Compound  Symmetry  System  Functional  Result
α-PbO2-type GeO2  Pbcn  (010) surface, 8.1 Å film  PBE0@PBE  electron affinity 5.90 eV
Ge7Si  Amm2  P substituting for Si, 1 in 4  GGA-PBEsol  lattice constant a 4.051 Å; lattice constant b 7.978 Å; lattice constant c 11.21 Å; mean distance from the doped site to its 4 nearest neighbours 2.432 Å; change in volume per atom 0.405 %
NaCl-type indium(II) telluride  -  -  GGA-PBE  density of states within about 0.4 eV of the Fermi level 0.417 states/eV per atom
monoclinic ordered Ga0.5Al0.5  Pm  neutral gallium vacancy defect (Vac_Ga) (next to 5 Al and 7 Ga), 32-atom supercell, Ga-rich conditions  GGA-PBEsol  formation energy 0.32 eV